First-principles data

## carborundum (space group No. 216), Be_Si at the C-core Lomer edge dislocation, Burgers vector 1/2⟨110⟩, line along ⟨110⟩, glide plane (001), core structure: 5/7 ring, one defect per 12.3 Å of line
DFT-r2SCAN results
remark: this method missed its lab check in Si; the crystal between the cell's cores is strongly sheared
defect–dislocation interaction energy at E$_{F}$ = E$_{g}$/2 above the VBM, attraction counted as positive, charge 0 at the core and -1 in bulk: 1.06 eV
binding energy to the dislocation in charge state 0 (positive = attractive): 1.75 eV
binding energy to the dislocation in charge state -1 (positive = attractive): 0.95 eV
binding energy to the dislocation in charge state -2 (positive = attractive): 0.96 eV